Relaxed structures from a DFT study of an extra B atom in amorphous TaN

They can include metastable forms, forms that only their symmetry keeps from distorting, and reference structures, such as a clean host or a free molecule. Many lattices were held, and may come from another functional. Learned potentials proposed many of the starting structures, and made any amorphous part.

A cell of the glass with one added B atom (1 B, 56 N and 56 Ta atoms), relaxed in r2SCAN:
113
Lattice="11.1741 0.145 -0.0161 0.1468 11.2452 0.08 -0.0188 0.0754 10.7747" pbc="T T T"
N 9.987 3.927 0.144
N 7.495 1.469 0.199
N 2.303 1.96 0.161
Ta 10.348 9.186 0.298
Ta 3.842 3.558 0.368
Ta 10.297 6.107 0.385
Ta 1.821 7.998 0.455
Ta 7.627 8.003 0.464
Ta 7.07 4.94 0.672
N 2.973 9.933 0.654
Ta 3.6 0.537 0.947
Ta 5.207 9.495 0.983
Ta 8.03 10.796 1.12
N 9.52 7.681 1.422
N 3.77 5.307 1.624
N 10.573 1.767 1.657
Ta 6.285 2.086 1.671
Ta 1.659 5.105 1.72
N 3.833 8.012 1.728
N 7.828 3.551 1.924
N 5.34 0.131 2.019
N 0.577 9.024 2.029
N 6.75 6.366 2.108
N 7.325 9.192 2.234
Ta 1.595 2.139 2.278
Ta 9.93 3.756 2.302
N 10.819 5.587 2.501
N 2.267 0.296 2.625
Ta 2.54 9.472 2.728
N 7.911 0.84 2.756
Ta 4.106 3.72 3.001
Ta 9.603 9.136 3.015
Ta 0.509 7.213 3.122
Ta 9.809 0.714 3.222
Ta 3.797 6.612 3.266
Ta 6.96 4.67 3.543
Ta 6.907 7.712 3.568
Ta 4.179 0.599 3.749
N 0.497 2.953 3.684
N 5.848 2.647 3.752
N 2.461 4.979 3.786
N 2.228 7.77 4.097
N 5.067 5.14 4.184
N 8.789 4.086 4.34
Ta 9.427 6.118 4.423
N 5.08 7.893 4.425
N 10.696 10.227 4.465
Ta 7.213 1.321 4.59
N 8.598 8.399 4.67
N 3.404 10.264 4.728
Ta 2.333 3.095 5.054
N 7.341 6.269 5.103
N 6.08 11.191 5.06
N 9.3 1.419 5.155
Ta 10.429 3.266 5.207
N 11.221 6.83 5.207
N 3.957 1.742 5.503
Ta 2.111 6.091 5.577
Ta 5.193 3.497 5.674
N 1.194 1.423 5.779
Ta 1.969 9.071 5.766
Ta 4.851 6.368 5.919
Ta 10.28 8.553 5.925
Ta 5.107 9.511 5.939
Ta 10.888 0.208 5.951
N 7.093 2.614 6.236
N 0.854 4.024 6.239
N 3.467 4.549 6.211
Ta 7.815 4.71 6.381
Ta 7.528 8.093 6.507
Ta 2.896 0.258 6.559
Ta 10.798 5.652 6.944
Ta 5.774 0.869 7.072
N 5.872 4.995 7.067
N 0.451 9.546 7.116
N 9.595 3.86 7.239
N 3.304 9.522 7.245
N 6.801 9.978 7.215
Ta 8.689 1.919 7.329
N 5.472 7.776 7.364
N 9.576 11.221 7.51
Ta 0.928 2.365 7.636
N 1.519 6.426 7.605
N 4.961 2.625 7.908
Ta 3.281 7.534 7.909
Ta 4.077 4.457 8.309
N 1.782 0.498 8.419
N 7.238 1.033 8.463
N 4.564 11.251 8.454
Ta 8.998 7.445 8.627
Ta 0.373 7.999 8.558
Ta 6.409 6.213 8.688
N 2.064 3.67 8.804
Ta 8.261 10.232 8.756
Ta 5.62 9.262 8.906
Ta 11.146 11.215 8.864
Ta 3.404 1.693 9.085
Ta 8.981 4.444 9.132
N 10.68 6.042 9.053
N 10.794 2.01 9.203
Ta 3.001 10.135 9.428
Ta 6.509 2.722 9.553
Ta 1.636 5.651 9.588
N 0.918 9.532 9.917
B 5.415 4.765 10.035
N 8.16 6.192 10.174
N 5.736 7.705 10.28
N 9.566 11.069 10.343
Ta 0.789 3.252 10.445
N 6.839 10.024 10.414
N 4.894 1.913 10.675
Ta 9.41 1.926 10.706
Ta 4.169 6.554 10.765

A cell of the glass after its guest was taken out (56 N and 56 Ta atoms), relaxed in r2SCAN:
112
Lattice="11.1741 0.145 -0.0161 0.1468 11.2452 0.08 -0.0188 0.0754 10.7747" pbc="T T T"
N 7.519 1.489 0.205
N 2.319 1.967 0.168
N 9.982 3.937 0.157
Ta 3.831 3.587 0.347
Ta 10.357 9.184 0.302
Ta 10.337 6.129 0.362
Ta 1.817 7.977 0.445
Ta 6.685 4.957 0.508
Ta 7.662 7.966 0.48
N 2.983 9.926 0.665
Ta 3.619 0.549 0.933
Ta 5.22 9.497 0.969
Ta 8.024 10.805 1.145
N 9.573 7.668 1.462
Ta 6.289 2.182 1.624
N 3.786 5.322 1.621
N 10.583 1.786 1.653
Ta 1.662 5.102 1.714
N 7.778 3.751 1.821
N 3.856 8.036 1.769
N 5.34 0.108 2.002
N 0.594 9.032 2.029
N 6.711 6.373 2.069
N 7.333 9.183 2.238
Ta 1.611 2.146 2.29
Ta 9.889 3.745 2.308
N 10.785 5.553 2.488
N 2.298 0.299 2.616
N 7.927 0.919 2.735
Ta 2.529 9.471 2.714
Ta 4.099 3.72 2.995
Ta 9.613 9.148 3.026
Ta 0.474 7.201 3.103
Ta 9.818 0.735 3.224
Ta 3.791 6.612 3.281
Ta 6.959 4.724 3.477
Ta 6.927 7.694 3.564
Ta 4.193 0.63 3.748
N 5.832 2.627 3.728
N 0.488 2.908 3.702
N 2.447 4.968 3.787
N 2.205 7.766 4.091
N 5.058 5.133 4.191
N 8.767 4.076 4.319
Ta 9.396 6.121 4.43
N 5.084 7.885 4.416
N 10.722 10.221 4.481
Ta 7.213 1.323 4.578
N 8.607 8.396 4.673
N 3.41 10.27 4.72
Ta 2.332 3.089 5.072
N 7.302 6.281 5.136
N 6.093 11.184 5.062
N 9.298 1.406 5.16
Ta 10.413 3.255 5.212
N 11.212 6.814 5.198
N 3.977 1.742 5.52
Ta 2.104 6.079 5.578
Ta 5.191 3.505 5.68
N 1.2 1.428 5.806
Ta 1.964 9.073 5.758
Ta 4.862 6.361 5.917
Ta 10.28 8.54 5.932
Ta 5.099 9.505 5.93
Ta 10.899 0.204 5.964
N 7.086 2.606 6.216
N 0.848 4.021 6.246
N 3.475 4.554 6.262
Ta 7.809 4.698 6.359
Ta 7.526 8.093 6.515
Ta 2.9 0.259 6.57
Ta 10.785 5.643 6.949
Ta 5.761 0.87 7.064
N 5.884 4.978 7.094
N 0.451 9.53 7.127
N 3.292 9.511 7.235
N 6.801 9.969 7.229
Ta 8.685 1.919 7.317
N 9.574 3.868 7.266
N 5.463 7.786 7.353
N 9.593 11.221 7.52
N 1.502 6.435 7.59
Ta 0.951 2.39 7.657
N 4.99 2.627 7.934
Ta 3.293 7.515 7.909
N 1.804 0.505 8.44
Ta 4.177 4.513 8.383
N 4.569 11.236 8.448
N 7.248 1.012 8.46
Ta 0.365 7.984 8.569
Ta 6.452 6.24 8.65
Ta 8.971 7.436 8.651
N 2.157 3.654 8.813
Ta 8.272 10.23 8.759
Ta 5.639 9.207 8.919
Ta 11.172 11.206 8.877
N 10.655 6.059 9.044
Ta 3.429 1.71 9.084
N 10.812 2.006 9.199
Ta 8.905 4.433 9.162
Ta 3.031 10.132 9.436
Ta 6.547 2.675 9.527
Ta 1.649 5.611 9.536
N 0.931 9.523 9.922
N 8.127 6.135 10.236
N 5.771 7.624 10.323
N 9.559 11.06 10.344
N 6.86 9.986 10.429
Ta 0.783 3.258 10.465
N 4.899 1.928 10.664
Ta 9.446 1.899 10.698
Ta 4.123 6.575 10.771

A cell of the glass with one added B atom (1 B, 56 N and 56 Ta atoms), relaxed in r2SCAN:
113
Lattice="10.9836 0.1176 -0.1858 0.1194 11.182 0.0872 -0.1883 0.0863 11.0105" pbc="T T T"
Ta 9.162 3.356 -0.062
Ta 7.087 5.669 0.25
N 1.487 9.718 0.21
N 8.436 10.026 0.304
Ta 4.41 10.949 0.3
N 10.113 1.526 0.583
N 2.222 5.836 0.56
Ta 1.147 0.573 0.667
Ta 4.241 5.092 0.767
N 9.442 6.31 0.807
N 5.476 1.357 0.982
Ta 1.227 4.068 1.099
Ta 5.292 7.868 1.308
Ta 8.53 8.122 1.326
Ta 3.46 2.141 1.376
N 8.073 4.16 1.439
Ta 0.507 6.869 1.536
N 10.506 8.836 1.511
Ta 6.331 3.135 1.594
N 5.702 9.816 1.618
Ta 9.85 10.798 1.618
N 2.983 11.209 1.938
Ta 7.108 11.26 2.014
N 6.992 6.976 2.129
N 1.45 2.264 2.161
Ta 1.533 9.339 2.278
N 4.436 3.73 2.41
N 4.269 6.506 2.4
Ta 9.437 5.165 2.639
Ta 10.433 2.212 2.662
N 0.539 5.098 2.745
N 8.851 0.877 2.871
Ta 5.917 5.468 3.217
Ta 4.527 10.431 3.203
N 8.121 9.582 3.264
N 1.368 7.647 3.444
N 5.868 0.679 3.601
Ta 2.07 0.88 3.723
N 6.585 3.573 3.741
N 9.267 3.416 3.936
Ta 3.531 7.655 3.9
Ta 4.697 2.47 4.077
N 2.604 9.73 4.057
Ta 7.666 1.887 4.163
Ta 8.315 7.687 4.267
Ta 9.741 10.767 4.534
N 0.162 1.157 4.61
Ta 1.068 5.95 4.568
N 9.566 6.045 4.607
N 5.146 9.058 4.649
N 2.732 2.547 4.701
N 3.039 5.753 5.026
N 6.686 6.476 4.973
Ta 6.825 10.419 5.032
Ta 7.931 4.638 5.179
N 9.844 8.739 5.151
Ta 0.966 8.801 5.338
N 0.508 4.283 5.572
Ta 10.295 2.736 5.73
Ta 4.961 5.4 5.907
Ta 3.519 9.901 5.9
Ta 2.383 3.86 6.152
Ta 6.029 8.018 6.315
Ta 0.746 0.109 6.442
Ta 3.298 1.39 6.396
N 0.912 6.964 6.396
N 5.245 11.152 6.526
N 6.322 3.965 6.746
Ta 10.275 5.569 6.685
Ta 8.444 0.607 6.844
Ta 3.046 7.11 6.827
Ta 5.957 1.966 6.865
N 1.302 2.21 7.012
N 8.306 5.458 7.018
Ta 9.205 9.035 7.079
B 6.522 10.651 7.242
N 4.33 8.671 7.402
N 3.628 4.832 7.53
N 0.433 9.499 7.507
N 9.714 2.004 7.647
N 2.691 10.966 7.61
N 5.792 6.439 7.776
Ta 8.178 3.53 7.922
N 9.735 7.251 8.053
N 4.436 1.886 8.368
Ta 0.747 7.672 8.437
Ta 7.716 6.776 8.491
Ta 0.206 3.197 8.627
N 0.641 5.307 8.578
Ta 4.628 10.604 8.561
Ta 5.45 4.65 8.726
N 9.022 10.441 8.658
N 2.775 7.073 8.917
Ta 2.581 4.994 9.332
Ta 4.838 7.625 9.32
Ta 1.65 10.309 9.257
Ta 7.236 9.643 9.504
Ta 9.776 0.97 9.575
N 0.793 1.224 9.622
Ta 2.756 1.911 9.554
N 7.994 2.092 9.725
N 8.087 4.925 9.655
Ta 10.043 5.944 9.803
Ta 6.087 1.948 9.925
N 3.612 9.427 9.935
N 5.937 11.062 10.078
Ta 10.261 9.415 10.315
N 10.814 4.068 10.402
N 0.276 7.446 10.491
N 6.665 7.849 10.54
N 5.672 3.986 10.713
Ta 2.356 8.01 10.808
N 2.86 3.579 10.853

A cell of the glass with one added B atom (1 B, 56 N and 56 Ta atoms), relaxed in r2SCAN:
113
Lattice="10.9836 0.1176 -0.1858 0.1194 11.182 0.0872 -0.1883 0.0863 11.0105" pbc="T T T"
Ta 9.242 3.4 -0.024
N 1.496 9.714 0.231
N 8.449 10.082 0.325
Ta 4.498 11.018 0.261
Ta 7.143 5.541 0.36
N 10.153 1.519 0.608
N 2.208 5.815 0.619
Ta 1.19 0.567 0.681
N 9.474 6.203 0.829
Ta 4.236 5.083 0.852
N 5.654 1.319 0.961
Ta 1.244 4.032 1.177
Ta 8.478 8.049 1.222
Ta 5.368 7.844 1.299
Ta 3.507 2.081 1.452
N 8.115 3.978 1.517
N 10.494 8.809 1.482
Ta 0.495 6.851 1.574
N 5.673 9.791 1.606
Ta 6.276 3.106 1.686
Ta 9.888 10.771 1.65
N 3.006 11.154 1.924
Ta 7.181 11.037 2.143
N 1.475 2.226 2.192
N 7.046 6.954 2.268
Ta 1.532 9.333 2.289
N 4.285 6.504 2.444
N 4.395 3.759 2.471
Ta 10.444 2.205 2.678
Ta 9.403 5.128 2.672
N 0.517 5.091 2.78
N 8.853 0.893 2.862
N 8.164 9.525 3.212
Ta 4.527 10.456 3.217
Ta 5.911 5.448 3.255
N 1.337 7.659 3.456
N 5.944 0.606 3.665
Ta 2.052 0.845 3.747
N 6.568 3.546 3.807
Ta 3.508 7.65 3.903
N 9.267 3.398 3.978
Ta 4.728 2.391 4.094
N 2.581 9.746 4.073
Ta 7.677 1.867 4.209
Ta 8.266 7.63 4.185
Ta 9.704 10.77 4.544
N 0.146 1.146 4.631
Ta 1.016 5.978 4.579
N 9.542 6.065 4.625
N 2.734 2.516 4.699
N 5.118 9.042 4.66
N 3 5.757 5.008
N 6.678 6.435 4.999
N 9.813 8.736 5.128
Ta 7.916 4.615 5.219
Ta 0.948 8.817 5.349
Ta 6.651 10.553 5.356
N 0.464 4.309 5.591
Ta 10.282 2.739 5.759
Ta 4.92 5.369 5.934
Ta 3.523 9.938 5.901
Ta 2.337 3.867 6.101
Ta 5.916 7.953 6.25
Ta 3.299 1.407 6.406
N 0.876 6.98 6.416
Ta 0.725 0.112 6.469
N 6.286 3.933 6.736
Ta 10.241 5.591 6.712
N 5.203 11.161 6.678
Ta 2.996 7.067 6.849
Ta 8.513 0.689 6.873
Ta 5.975 1.943 6.887
N 1.276 2.228 7.003
N 8.254 5.512 7.033
Ta 9.277 9.094 7.034
N 4.27 8.632 7.414
N 3.493 4.88 7.473
N 0.439 9.516 7.542
N 7.349 8.634 7.63
N 2.684 11.01 7.633
N 9.669 2.116 7.725
N 5.723 6.343 7.852
Ta 8.124 3.595 7.98
N 9.7 7.269 8.099
N 4.471 2.169 8.372
Ta 0.737 7.677 8.455
Ta 0.241 3.221 8.622
N 0.635 5.312 8.553
Ta 7.628 6.731 8.577
Ta 4.507 10.476 8.576
N 9.014 10.536 8.649
Ta 5.252 4.482 8.728
N 2.713 7.048 8.953
Ta 1.646 10.331 9.283
Ta 2.558 4.977 9.427
Ta 4.755 7.531 9.365
Ta 9.822 0.998 9.607
N 0.846 1.26 9.647
Ta 2.822 2.009 9.582
Ta 7.278 9.628 9.591
N 8.153 4.962 9.719
N 8.014 2.141 9.835
Ta 10.079 5.921 9.81
N 5.953 11.084 9.838
Ta 6.095 1.991 9.921
N 3.596 9.37 10.024
Ta 10.285 9.435 10.323
N 0.266 7.444 10.517
N -0.079 3.962 10.607
B 6.687 7.736 10.554
N 5.668 3.964 10.748
Ta 2.321 7.982 10.845
N 2.852 3.571 10.967

A cell of the glass after its guest was taken out (56 N and 56 Ta atoms), relaxed in r2SCAN:
112
Lattice="10.9836 0.1176 -0.1858 0.1194 11.182 0.0872 -0.1883 0.0863 11.0105" pbc="T T T"
Ta 9.22 3.442 -0.017
N 1.437 9.715 0.219
Ta 7.074 5.642 0.252
Ta 4.511 10.981 0.275
N 8.383 10.006 0.458
N 10.137 1.533 0.622
N 2.185 5.807 0.572
Ta 1.182 0.569 0.675
Ta 4.221 5.086 0.797
N 5.674 1.311 0.938
N 9.523 6.212 0.88
Ta 1.244 4.026 1.158
Ta 5.224 7.875 1.301
Ta 3.508 2.075 1.402
Ta 8.585 8.038 1.389
N 8.059 4.116 1.461
Ta 6.282 3.133 1.606
Ta 0.534 6.848 1.569
N 10.541 8.813 1.557
N 5.695 9.777 1.607
Ta 9.913 10.771 1.668
N 3.014 11.146 1.888
N 6.941 6.966 1.979
Ta 7.207 11.008 2.143
N 1.491 2.227 2.18
Ta 1.575 9.327 2.284
N 4.411 3.734 2.422
N 4.238 6.475 2.416
Ta 10.459 2.18 2.673
Ta 9.459 5.095 2.684
N 0.564 5.097 2.776
N 8.867 0.855 2.894
Ta 5.918 5.445 3.206
Ta 4.544 10.468 3.237
N 8.143 9.494 3.298
N 1.397 7.651 3.462
N 5.941 0.633 3.645
Ta 2.075 0.843 3.728
N 6.569 3.541 3.751
Ta 3.565 7.632 3.932
N 9.262 3.384 3.956
Ta 4.733 2.394 4.068
N 2.621 9.747 4.08
Ta 7.678 1.866 4.187
Ta 8.364 7.708 4.363
N 0.168 1.149 4.632
Ta 1.055 5.974 4.584
N 9.58 6.046 4.616
Ta 9.71 10.76 4.601
N 2.745 2.509 4.692
N 5.152 9.063 4.683
N 6.704 6.482 4.924
N 3.025 5.747 5.002
Ta 7.912 4.622 5.161
N 9.855 8.751 5.243
Ta 0.984 8.822 5.352
Ta 6.659 10.584 5.364
N 0.48 4.295 5.586
Ta 10.283 2.72 5.757
Ta 4.938 5.398 5.885
Ta 3.545 9.94 5.92
Ta 2.347 3.857 6.107
Ta 5.941 7.959 6.276
Ta 3.321 1.406 6.403
N 0.898 6.984 6.414
Ta 0.771 0.115 6.455
N 6.289 3.941 6.692
Ta 10.243 5.582 6.695
N 5.212 11.176 6.697
Ta 8.529 0.679 6.899
Ta 5.975 1.969 6.868
Ta 3.015 7.066 6.867
N 1.277 2.228 7.009
N 8.248 5.462 6.988
Ta 9.117 9.079 7.147
N 4.297 8.628 7.438
N 3.507 4.886 7.456
N 0.459 9.54 7.543
N 9.663 2.13 7.739
N 2.721 11.036 7.681
N 5.708 6.35 7.801
N 7.215 8.723 7.879
Ta 8.116 3.581 7.979
N 9.688 7.224 8.051
N 4.482 2.216 8.368
Ta 0.701 7.702 8.433
Ta 7.638 6.673 8.491
Ta 0.237 3.23 8.622
N 0.612 5.33 8.568
Ta 4.585 10.431 8.601
Ta 5.269 4.514 8.7
N 9 10.566 8.703
N 2.7 7.057 8.941
Ta 1.626 10.331 9.286
Ta 2.544 4.97 9.398
Ta 4.755 7.517 9.411
Ta 2.807 1.971 9.545
Ta 9.767 1.016 9.613
N 0.81 1.245 9.643
N 8.158 4.976 9.7
Ta 10.055 5.961 9.805
Ta 7.092 9.29 9.846
N 6.068 11.049 9.775
Ta 6.071 1.944 9.885
N 7.997 2.176 9.856
N 3.536 9.391 10.01
Ta 10.187 9.441 10.335
N 0.23 7.467 10.507
N -0.107 3.987 10.607
N 5.676 3.991 10.704
Ta 2.285 7.996 10.816
N 2.854 3.56 10.922
